First-principles data

Q: What does RPBE give for Nb2Ta4N3 (#8) (remark: doubtful: it includes the strain energy of another functional's geometry)?
A: The E_form is -0.79 eV per atom.

Task: estimate the rSCAN result for AlInO3 (#8).
Answer: electron band mass 0.29 m₀

Q: What does PBEsol give for the HfTiCN(11-20) surface (#160) (thickness t = 4.7 Å)?
A: The E_surf is 3.54 J/m2.

Q: What does PET-OMat-S (machine-learned potential) give for Cu2NiCo (#8)?
A: The E_form is 0.09 eV per atom.

Task: estimate the PBEsol result for a (010) film of SrCl2 (about 13 Å thick, with Br for the outermost Cl).
Answer: average nearest-neighbor distance 2.868 Å, z_max − z_min of the atomic positions 12.40 Å and d_NN between a substituted site and the rest of the film 2.934 Å

Task: estimate the r2SCAN result for the VTiSi4(010) surface (#38) (thickness t = 6.9 Å).
Answer: computed E_g 0.00 eV

Task: estimate the r2SCAN result for a neutral antimony vacancy in FeNiSb (#160) (24-atom supercell).
Answer: average outward displacement of the defect's nearest neighbors 0.025 Å and max. displacement of host atoms 0.116 Å

Q: What does LDA give for an ultrathin sheet of antimony(III) telluride (Sb2Te3) (#166) (1L)?
A: The EA is 4.21 eV.